Formula  Space group  System  Functional  Result
CaAgGa4  C2/m  -  PBEsol  density of states within about 0.4 eV of the Fermi energy 0.371 states/eV per atom; Voigt–Reuss–Hill shear modulus 15.80 GPa; Hill-averaged Young's modulus 43.71 GPa; Poisson's ratio from the Hill-averaged bulk and shear moduli 0.384; speed of sound (longitudinal, polycrystalline) 3.692 km s⁻¹; aggregate shear-wave velocity VS 1.605 km s⁻¹
Al2NP  Pmn21  V(N)^0 center, 32 atoms per supercell  mBJ  M_tot per cell 1 μB; maximum local spin moment 0.067 μB
Sc3IrGa2Al3  -  (10-10)-oriented film, roughly 12 angstroms thick, using the ordered phase's crystallographic axes  r2SCAN  density of states within about 0.2 eV of the Fermi energy 0.553 states/eV per atom
CoPt4Ni4  I4/mmm  -  HSE06  net magnetization 0.81 μB per atom